N/GaAs(110) (single adatom, bare surface); r2SCAN+rVV10 (remark: the adatom is metastable, as it's lower once it enters or rearranges the surface); distance to the nearest As atom (at its lowest site) 1.80 Å; height above the clean surface's outermost atom (at its lowest site) 0.48 Å; Bader charge (at its lowest site) -1.15 e; magnitude of its Hirshfeld spin moment (at its lowest site) 0.58 μB
Cr/InAs(110) (single adatom, bare surface); r2SCAN+rVV10; distance to the nearest As atom (at the easiest hop's saddle) 2.57 Å; height above the clean surface's outermost atom (at the easiest hop's saddle) -0.15 Å; Bader charge (at the easiest hop's saddle) 0.70 e; magnitude of its Hirshfeld spin moment (at the easiest hop's saddle) 4.16 μB